La6PdAg2 [Amm2] by r2SCAN meta-GGA => average Bader charge of La 0.77 e, average Bader charge of Pd -1.78 e, average Bader charge of Ag -1.44 e
Zr3Hf7 [Immm, #71] by r2SCAN meta-GGA => Hf 5d electron count per atom (filled states) 3.0, occupied Hf 5d band center relative to the Fermi level -1.54 eV, Zr 4d electron count per atom (filled states) 3.2, occupied Zr 4d band center relative to the Fermi level -1.54 eV
NpCaLi2Se4 [P2/m, #10] by r2SCAN meta-GGA => enthalpy of formation -1.74 eV per atom
Sn2ZnBa8 [C2/m, #12] by r2SCAN meta-GGA => Sn 5p electron count per atom (filled states) 4.4, occupied Sn 5p band center relative to the Fermi level -1.42 eV
WLuO4Cl [P-1, #2] by r2SCAN meta-GGA => electric field gradient Vzz at Lu -11.1 ×10²¹ V/m², EFG asymmetry parameter η at the Lu site 0.45, unsigned quadrupole coupling constant (QCC) of Lu 935 MHz, highest Lu NQR frequency 196 MHz, electric field gradient Vzz at W 8.73 ×10²¹ V/m², EFG asymmetry parameter η at the W site 0.79
Ga2ZnRuSc4 [R-3m, #166] by r2SCAN meta-GGA => resistivity–mean free path product along the worst axis 23.8 ×10⁻¹⁶ Ω m²
CdAu2F8 [P4/mcc] by r2SCAN meta-GGA => convex hull distance ΔE_hull 0.0 meV/atom, crystal binding energy relative to isolated atoms 2.94 eV per atom, crystallographic density Dx 6.40 g/cm3, formation energy with SOC -1.603 eV per atom
MnTi2Hf [Immm, #71] by r2SCAN meta-GGA => electric field gradient Vzz at Hf -16.3 ×10²¹ V/m², EFG asymmetry parameter η at the Hf site 0.20, unsigned quadrupole coupling constant (QCC) of Hf 1330 MHz, highest Hf NQR frequency 284 MHz, electric field gradient Vzz at Ti 3.25 ×10²¹ V/m², EFG asymmetry parameter η at the Ti site 0.06